Simulation summary

CaCu5-type LaNi5
functional: DFT (PBEsol)
electronic DOS in a window of about ±0.2 eV centered on the Fermi energy: 1.065 states/eV per atom
DOS spin polarization near EF: -21.47 %
maximum site-projected spin moment: 0.306 Bohr magnetons

LaCdGa (P63/mmc, No. 194)
functional: r²SCAN+D3(BJ)
electronic DOS in a window of about ±0.2 eV centered on the Fermi energy: 0.553 states/eV per atom

AsSb2S4 (R-3m, No. 166)
functional: r²SCAN+SOC
electronic DOS in a window of about ±0.2 eV centered on the Fermi energy: 0.339 states/eV per atom

HfTi5Ga2O2 (Amm2)
functional: DFT (PBEsol)
electronic DOS in a window of about ±0.2 eV centered on the Fermi energy: 0.615 states/eV per atom
Hill shear modulus: 79.99 GPa
Young's modulus E in the Hill approximation: 206.5 GPa
isotropic Poisson ratio (VRH): 0.291
longitudinal sound velocity vl (polycrystalline): 6.144 km s⁻¹
vt (polycrystal): 3.337 km s⁻¹

A15 Nb
functional: DFT-LDA
electronic DOS in a window of about ±0.2 eV centered on the Fermi energy: 1.469 states/eV per atom

Ti3Si5Ge (C2)
functional: HSE06 hybrid DFT
electronic DOS in a window of about ±0.2 eV centered on the Fermi energy: 0.324 states/eV per atom

Y2PbSi (Amm2), on the lattice of Y2SiGe
functional: MS1
electronic DOS in a window of about ±0.2 eV centered on the Fermi energy: 0.425 states/eV per atom
mean magnitude of the group velocity on the Fermi surface: 5.190 10⁵ m/s

Nb8Rh (Fmmm, No. 69)
functional: HISS
electronic DOS in a window of about ±0.2 eV centered on the Fermi energy: 0.770 states/eV per atom

FeNiCl6 (P-31m)
functional: vdW-DF-cx
electronic DOS in a window of about ±0.2 eV centered on the Fermi energy: 0.714 states/eV per atom
DOS spin polarization near EF: 65.91 %
maximum site-projected spin moment: 3.614 Bohr magnetons

CaPt2Au4 (I4/mmm, No. 139), +2.4% uniaxial strain along [110], other dimensions held
functional: DFT-LDA
electronic DOS in a window of about ±0.2 eV centered on the Fermi energy: 0.417 states/eV per atom

IrHgS4 (P2/m, No. 10)
functional: vdW-DF-cx
electronic DOS in a window of about ±0.2 eV centered on the Fermi energy: 0.452 states/eV per atom

VZnGa (P63/mmc, No. 194)
functional: PBEsol+SOC
electronic DOS in a window of about ±0.2 eV centered on the Fermi energy: 0.646 states/eV per atom
maximum site-projected spin moment: 0.984 Bohr magnetons
largest single-atom μ_orb (magnitude): 0.016 Bohr magnetons

WPtNi2Al4 (R3m, No. 160)
functional: rMS-RPBEl
electronic DOS in a window of about ±0.2 eV centered on the Fermi energy: 0.547 states/eV per atom

La2Cu2AlGa5 (Amm2, No. 38), -1.2% uniaxial strain along [001]
functional: HSE06 hybrid DFT
electronic DOS in a window of about ±0.2 eV centered on the Fermi energy: 0.296 states/eV per atom
E(ε) − E(0): 0.788 meV atom⁻¹
σ (uniaxial, tension positive): -1.114 GPa

L12 TiPd3, -2.4% biaxial strain in the (111) plane
functional: TPSS
remark: doubtful: the average over energy may be far from the value at the Fermi level itself, and can even change the other way
electronic DOS in a window of about ±0.2 eV centered on the Fermi energy: 0.526 states/eV per atom
mean magnitude of the group velocity on the Fermi surface: 2.212 10⁵ m/s

Ag3AlS4 (I-42m, No. 121), on the lattice of Cu3AlS4
functional: DFT (PBEsol)
electronic DOS in a window of about ±0.2 eV centered on the Fermi energy: 0.562 states/eV per atom

Nb3Mo3GaGe (R3, No. 146), on the lattice of Nb3Mo3SnGe
functional: r²SCAN+rVV10
electronic DOS in a window of about ±0.2 eV centered on the Fermi energy: 0.597 states/eV per atom

Mo2Re2FeCoGa2 (P-4m2, No. 115)
functional: r2SCAN meta-GGA
electronic DOS in a window of about ±0.2 eV centered on the Fermi energy: 0.795 states/eV per atom
DOS spin polarization near EF: -7.42 %
maximum site-projected spin moment: 2.538 Bohr magnetons

YAu5Al2 (I4/mmm, No. 139)
functional: DFT-LDA
electronic DOS in a window of about ±0.2 eV centered on the Fermi energy: 0.379 states/eV per atom

Mn2Zr2CSi2 (I4/mmm, No. 139)
functional: HSEsol
remark: doubtful: the run may have ended in a false, metastable or unconverged electronic or spin state
electronic DOS in a window of about ±0.2 eV centered on the Fermi energy: 0.391 states/eV per atom
DOS spin polarization near EF: 4.82 %
maximum site-projected spin moment: 1.556 Bohr magnetons

ZrTiSe3Te (Cm, No. 8)
functional: TM
electronic DOS in a window of about ±0.2 eV centered on the Fermi energy: 0.211 states/eV per atom

Co2Ag2Rh3 (Cm, No. 8)
functional: DFT (PBEsol)
electronic DOS in a window of about ±0.2 eV centered on the Fermi energy: 1.173 states/eV per atom
DOS spin polarization near EF: -22.54 %
maximum site-projected spin moment: 1.840 Bohr magnetons

Ca3Ga (P4/mmm, No. 123)
functional: HSE06 hybrid DFT
electronic DOS in a window of about ±0.2 eV centered on the Fermi energy: 0.528 states/eV per atom
mean magnitude of the group velocity on the Fermi surface: 4.296 10⁵ m/s

CuAu2AgIn2 (R3m)
functional: DFT (PBEsol)
electronic DOS in a window of about ±0.2 eV centered on the Fermi energy: 0.386 states/eV per atom